ferroelectric Pca2_1 Hf<sub>0.5</sub>Zr<sub>0.5</sub>O<sub>2</sub>(001) film sandwiched between Ti-terminated TiN(111) electrodes under short-circuit conditions, 8 cation planes thick, ordered alloy, rock-salt TiN strained to fit the film, abrupt single-domain model, polarization counted from cubic fluorite, polarized from bottom to top, with one O vacancy between cation planes 1 and 2 from the bottom, on a site that is fourfold in the bulk, one per 79 Å², neutral cell by spin-polarized r2SCAN+rVV10 on geometries relaxed without spin (remark: not checked against measurements; the film became distorted at an interface) => uncorrected vacancy formation energy referenced to O<sub>2</sub> at 0 K 6.37 eV
shorted Hf<sub>0.5</sub>Zr<sub>0.5</sub>O<sub>2</sub>-based FeCAP (Pca21 phase, (111) orientation) with Rh(111) electrodes, 6 cation planes thick, ordered alloy, fcc Rh strained to fit the film, abrupt single-domain model, polarization counted from cubic fluorite, polarized from bottom to top, with one O vacancy just above cation plane 1 from the bottom (by its place in the cubic fluorite), on a site that is fourfold in the bulk, one per 45 Å², neutral cell by RPBE on r2SCAN+rVV10 geometries (remark: not checked against measurements) => uncorrected vacancy formation energy referenced to O<sub>2</sub> at 0 K 3.46 eV
shorted metal-ferroelectric-metal structure of Pca2_1 Hf<sub>0.5</sub>Zr<sub>0.5</sub>O<sub>2</sub>(111) with Ru(0001) as top and bottom electrodes, 6 cation planes thick, ordered alloy, hcp Ru strained to fit the film, abrupt single-domain model, polarization counted from cubic fluorite, polarized from bottom to top, with one O vacancy in the outermost layer at the top interface, one per 45 Å², neutral cell by LDA on r2SCAN+rVV10 geometries (remark: not checked against measurements) => uncorrected vacancy formation energy referenced to O<sub>2</sub> at 0 K 4.21 eV
shorted metal-ferroelectric-metal structure of Pca2_1 HfO<sub>2</sub>(111) with Ru(0001) as top and bottom electrodes, 6 cation planes thick, hcp Ru strained to fit the film, abrupt single-domain model, polarization counted from cubic fluorite, polarized from bottom to top, with one O vacancy in the outermost layer at the top interface, one per 45 Å², neutral cell by PBEsol on r2SCAN+rVV10 geometries (remark: not checked against measurements) => uncorrected vacancy formation energy referenced to O<sub>2</sub> at 0 K 3.83 eV
a shorted capacitor of polar (Pca21) Hf0.5Zr0.5O2 (001) between Mo(110) electrodes, 8 cation planes thick, ordered alloy, bcc Mo strained to fit the film, abrupt single-domain model, polarization counted from cubic fluorite, polarized from bottom to top, with one O vacancy between cation planes 3 and 4 from the bottom, on a site that is fourfold in the bulk, one per 79 Å², neutral cell by r2SCAN+rVV10 (remark: not checked against measurements) => uncorrected vacancy formation energy referenced to O<sub>2</sub> at 0 K 6.57 eV, defect-induced Bader electron gain of the bottom electrode's own atoms -0.01, Bader electron transfer from the defect to the top electrode atoms 0.01
short-circuited RuAl(110)/Hf<sub>0.5</sub>Zr<sub>0.5</sub>O<sub>2</sub>(001)/RuAl(110) capacitor with a ferroelectric Pca2_1 film, 8 cation planes thick, ordered alloy, CsCl-type RuAl strained to fit the film, abrupt single-domain model, polarization counted from cubic fluorite, polarized from bottom to top, with one O vacancy in the outermost layer at the bottom interface, one per 79 Å², neutral cell by PBEsol on r2SCAN+rVV10 geometries (remark: not checked against measurements) => uncorrected vacancy formation energy referenced to O<sub>2</sub> at 0 K 3.64 eV